DFT results

| compound | space group | system | functional | net magnetic moment [μB per atom] |
|---|---|---|---|---|
| IrLaBa₂O₆ | C2/m | - | DFT-PBEsol | 0.2 |
| 2H-cuprous chromite | - | -0.75% biaxial strain in the (0001) plane | DFT (LDA) | 0.8 |
| TiMnFePt | Pmmm | - | DFT-PBEsol | 1.1 |
| NiFeSe₄ | P2₁/c | - | WC | 0.0 |
| Au₂Ni₈Fe | C2/m | - | r2SCAN-L | 0.7 |
| IrCo₂Nb | Fm3̄m | on the lattice of NbCo2Al | DFT-PBEsol | 0.5 |
| Pt₇VGe₂ | I4/mmm | - | DFT (r2SCAN) | 0.2 |
| NiPt₂Fe | P4/mmm | +6.75% shear strain between [110] and [001] | DFT-PBEsol | 1.2 |
| Re3FePdNi3 | P4mm | on the lattice of Co3FePdNi3 | DFT-PBEsol | 0.3 |
| Co₂W | C2/m | on the lattice of TaCo2 | DFT-PBEsol | 0.1 |
| AgMoCl₆ | R3̄ | +2% uniaxial strain along [1-100] | DFT-PBEsol | 0.1 |
| TlFeO₃ | R3̄ | - | DFT (LDA) | 0.0 |